1. S2 Sb1 Se2 Sn1 (P-3m1, #164), element: Sb: r2SCAN+rVV10, calibrated isomer shift of ¹²¹Sb -3.81 mm/s